* amorphous HfO2 with 6.7 OH per nm², C atom (bonded to H and 2 C; one of 5 alike) of intact adsorbed PhSH, coverage 0.84 per nm²: r2SCAN ΔSCF on r2SCAN+rVV10 geometries (remark: not checked against measurements; one small patch, and a learned potential made the glass) core-level C 1s binding-energy shift (relative to C bonded to H and 2 C in gaseous PhSH, a mean over 5 such atoms) -0.65 eV, initial-state part of the C 1s shift (relative to C bonded to H and 2 C in gaseous PhSH, a mean over 5 such atoms) 0.53 eV, final-state (screening) part of the C 1s shift (relative to C bonded to H and 2 C in gaseous PhSH, a mean over 5 such atoms) -1.18 eV
* Al vacancy near the interface of Si₃N₄ on polar Al₀.₂₅Ga₀.₇₅N surfaces, interface 1 (Si₃N₄ against metal-polar (0001) Al₀.₂₅Ga₀.₇₅N), 5.8 Å into Al₀.₂₅Ga₀.₇₅N, bonded to 4 N: HSE06 (remark: one site in one model; this method missed its lab check) defect transition level above the valence band of Al₀.₂₅Ga₀.₇₅N for charge 0 → -1, without lattice relaxation after the transition 2.13 eV, lattice relaxation energy following the vertical 0 → -1 transition 0.63 eV, defect transition level above the valence band of Al₀.₂₅Ga₀.₇₅N for charge -1 → 0, without lattice relaxation after the transition 0.99 eV, lattice relaxation energy following the vertical -1 → 0 transition 0.51 eV, mass-weighted displacement ΔQ between charge states 0 and -1 1.9 amu^½ Å